Simulation summary

With r²SCAN+rVV10, we obtain for Re substituting for Al in ordered AlSb0.5As0.5 in P-4m2 (an ordered alloy) a Bader charge of the Re atom (defect charge +2) of 0.34 e and a Bader charge of the Re atom (defect charge 0) of 0.20 e.
With r²SCAN, we obtain for Re substituting for Zn in ordered Mg0.5Zn0.5O in Pmc21 (an ordered alloy) (remark: this charge state isn't settled) a Bader charge of the Re atom (defect charge +1) of 1.59 e.